{"formula": "the transition state of the gas-phase ligand exchange SiH(N(CH3)2)3 + AlCl3 → SiCl(N(CH3)2)3 + AlHCl2", "case": "singlet path", "xc": "ωB97X-D3(BJ)", "magnitude of the imaginary frequency [cm-1]": 136, "Si-Al distance (additional bond between the two reactants) [Å]": 3.00, "Si-Al Mayer bond order (additional bond between the two reactants)": 0.12, "total Hirshfeld charge on the first reactant's atoms [e]": 0.20}
{"formula": "alpha-quartz SiO2", "sg": "P3221", "case": "Zr on Si's site next to interstitial O, charge +1, spin 1/2, about C1 symmetry, nucleus: O with 1 O at 1.31 Å and 1 Zr at 2.32 Å, part of the defect and with the most spin", "xc": "r2SCAN on HSE06 geometries", "quadrupole coupling eQVzz/h of ¹⁷O [MHz]": 16.7, "net spin on the atom (in its Voronoi cell) [electrons]": 0.625}
{"formula": "bare (10-10) β-Si3N4", "case": "C atom (bonded to 3 H, and to Si of the surface) of intact adsorbed GaMe3, coverage 0.76 per nm²", "xc": "r2SCAN ΔSCF on r2SCAN+rVV10 geometries", "remark": "its lab check passed, but had no case like this; partly dissociated, with a bond stretched by over 18%; at best metastable, as a reacted form is lower; less sure, as electrons probably drifted into a level that the hole pulls down", "core-level C 1s binding energy (from the vacuum level of the adsorbate-free surface, calibrated to one measured line) [eV]": 291.57}
{"formula": "thermal atomic layer deposition of Ru on Ru(0001) from Ru(tmm)(CO)3 and H2O, with the metal precursor dosed first", "case": "doses: 10 Pa for 2 s then 100 Pa for 10 s, with 5 s purges, tmm: trimethylenemethane", "xc": "a mean-field microkinetic model on r2SCAN+rVV10//rev-vdW-DF2 (worse than guessing on published processes)", "remark": "this model missed its lab check; the model has no sink for the precursor's carbon, so any that stays limits growth; self-limited growth", "net Ru growth per cycle (400 °C) [atoms/nm²]": 5.8}
{"formula": "bare (100)-oriented silicon surface with asymmetric dimers in a primitive (2×2) pattern", "case": "C atom (bonded to H and 2 C, and to Si of the surface; one of 2 alike) of intact adsorbed phenol, coverage 0.85 per nm²", "xc": "r2SCAN ΔSCF on r2SCAN+rVV10 geometries", "remark": "not checked against measurements", "core-level C 1s binding-energy shift (relative to C bonded to H and 2 C in gaseous phenol, a mean over 2 such atoms) [eV]": -0.87, "initial-state part of the C 1s shift (relative to C bonded to H and 2 C in gaseous phenol, a mean over 2 such atoms) [eV]": 1.11, "final-state (screening) part of the C 1s shift (relative to C bonded to H and 2 C in gaseous phenol, a mean over 2 such atoms) [eV]": -1.98}
{"formula": "O-covered Mo(110) (0.50 ML, threefold sites, 2×1)", "case": "C atom (in C4H9S; bonded to 2 H and 2 C; one of 2 alike) of reacted BuSH (split into C4H9S (on Mo) and H (on Mo)), coverage 0.89 per nm²", "xc": "PBEsol ΔSCF on r2SCAN+rVV10 geometries", "remark": "not checked against measurements; other products may be lower; the hole is probably overscreened in this small cell", "core-level C 1s binding-energy shift (relative to C bonded to 2 H and 2 C in gaseous BuSH, the lower in binding energy of 2 such, after adding the adsorbate-free surface's work function) [eV]": -0.86}
{"formula": "bare (100)-oriented germanium surface with asymmetric dimers in a primitive (2×2) pattern", "case": "surface Ge atom (bonded to H and 3 Ge; 0.5 Å below the adsorbate-free surface's top heavy atom; one of 2 alike) beside the adsorbed product of the step H2 → H* + H* (H2 dissociates at a bond to H), coverage 0.78 per nm²", "xc": "r2SCAN on r2SCAN+rVV10 geometries", "remark": "the product may have lower forms", "Bader charge of Ge (ground state) [e]": 0.29, "Bader charge of Ge (with the core hole, counting its charge) [e]": -0.01, "range of the initial-state Ge 3d5/2 shifts over the like atoms (highest less lowest) [eV]": 0.22}
{"formula": "oxygen vacancy in amorphous mixed In–Sn oxide, metal ratio In:Sn = 5:1", "xc": "HSE06", "remark": "a learned potential made the glass; not checked against measurements; the RPA puts such levels lower in energy; some of its traps are shallow in r2SCAN, and may ionise in a larger cell; leaves out sites that trap nothing; at some sites another trap is over 1 eV lower", "standard deviation over sites of the transition level (+2/0) [eV]": 0.46, "standard deviation over sites of the transition level (+2/0, after any downhill hop at each charge) [eV]": 0.39, "standard deviation over sites of the transition level (+2/0, with both charges kept at one site) [eV]": 0.52}
{"formula": "c-In2O3", "case": "complex formed by In-site Mo and an O self-interstitial, charge +1, on the In site with 6 O at 2.13 to 2.23 Å, atom: O with 1 Mo at 1.92 Å and 3 In at 2.27 to 2.38 Å, 1.9 Å from the defect", "xc": "PBEsol ΔSCF on r2SCAN geometries", "remark": "such values missed their lab check", "core-level O 1s binding-energy shift (relative to the perfect crystal) [eV]": 0.80}
{"formula": "tetragonal ordered Mg0.5Zn0.5Se", "sg": "P-4m2, #115", "case": "Zn-site Re, an ordered alloy, with chemical potentials relative to the elements of 0 eV for Re and 0 eV for Zn", "xc": "r2SCAN+rVV10 with HSE06 band edges", "remark": "an unsure finite-size correction; not checked against measurements", "formation energy with Fermi level at valence band top (charge +3) [eV]": 2.10}
{"formula": "NiHCl* + H* → NiCl* + H2* on Ni(111)", "xc": "optB88-vdW//rev-vdW-DF2", "remark": "this method puts whole depositions too far uphill", "reaction energy (each species adsorbed separately) [eV]": 0.94}
{"formula": "a perfect crystal of fcc Cu", "case": "pulled normal to (11-1) at 0 K with the lateral lattice held and no shear, in its smallest cell, which allows no slip, tension positive", "xc": "r2SCAN", "normal stress (at 30% strain) [GPa]": 22.5}